First-principles data

When ScLaO3 in C2/m, monoclinic is calculated with SevenNet-l3i5 (machine-learned potential), the formation enthalpy is -3.48 eV/atom. We ran PBEsol on VHfN2 in P-6m2, hexagonal (remark: doubtful: it includes the strain energy of another functional's geometry) and found that its formation enthalpy is -1.54 eV/atom. We ran PBE on AlSiGeTaO8 in I-4m2, tetragonal (remark: doubtful: it includes the strain energy of another functional's geometry) and found that its formation enthalpy is -2.40 eV/atom. We ran LDA on ordered WAsI0.5Br0.5 in Pm, monoclinic (remark: doubtful: it includes the strain energy of another functional's geometry) and found that its formation enthalpy is 0.00 eV/atom.